PET-OMat-S (machine-learned potential) gives HfNb2P in Cmcm a V/N of 17.6 Å³/atom.
r²SCAN gives Ba2Ti2O5 in Pmmm a density of states within about 0.2 eV of the Fermi energy of 0.306 states/eV per atom and a largest atomic spin magnetic moment of 0.271 μB.
HSE12 gives Rh4Cu2In2BC in I4/mmm (+6.75% shear strain between [110] and [001]) a computed band gap Eg of 0.00 eV.
r²SCAN gives Na2H4InO4Cl in P4/nmm an electron band mass of 0.47 m_e.
r2SCAN+D3(BJ) gives C2H7N3O2 in P-1 (-2.4% biaxial strain in the (010) plane) (remark: doubtful) a hole eff. mass (directional harmonic avg.) of 3.393 m_e.
mBEEF predicts that RbBaCl3 in R-3 (remark: doubtful) has a hole eff. mass (directional harmonic avg.) of 5.371 m_e.
r²SCAN predicts that Cu2SiSe2Te in Imm2 has an electron band mass of 0.26 m_e.
AM05 gives Sc2Al3P3S3 in Pmm2 (remark: doubtful) a hole eff. mass (directional harmonic avg.) of 1.431 m_e.
SevenNet-l3i5 (machine-learned potential) predicts that NbGeC2 in P3m1 has a bulk elastic modulus of 177 GPa.
GGA-PBEsol gives TaRu2In in Fm-3m (+2.25% shear strain between [110] and [001]) (remark: doubtful: the average over energy may be far from the value at the Fermi level itself, and can even change the other way) a density of states within about 0.2 eV of the Fermi energy of 0.149 states/eV per atom.
r2SCAN+D3(BJ)-ATM gives C12H10Cl2HgN2O4 in P-1 (at 0.5 GPa) (remark: doubtful) a hole eff. mass (directional harmonic avg.) of 2.052 m_e.
r2SCAN-L gives In4AlN3P2 in Cm a density of states within about 0.2 eV of the Fermi energy of 0.042 states/eV per atom.